tetragonal CoNiPd2 intermetallic (P4/mmm, no. 123) by DFT (r2SCAN) -> electronic density of states at the Fermi level N(E_F) 1.20 per eV per atom
triclinic Ca1 Na2 O7 P2 (P-1, no. 2) by DFT (r2SCAN) -> elastic stiffness constant C11 100 GPa, elastic stiffness constant C12 29.9 GPa, elastic stiffness constant C13 29.3 GPa, elastic stiffness constant C22 82.2 GPa, elastic stiffness constant C23 24.0 GPa, elastic stiffness constant C33 106 GPa
monoclinic SrCa3Cu2O6 (strontium calcium copper oxide) (Cm, no. 8) by hybrid DFT (HSE06) -> theoretical direct gap E_g^dir 3.43 eV
tetragonal TiMnCu4Al2 intermetallic (P4/mmm, no. 123) by DFT (r2SCAN) -> 3p orbital population per Al atom (occupied states) 3.0, band center ε_3p − E_F of occupied Al states -3.57 eV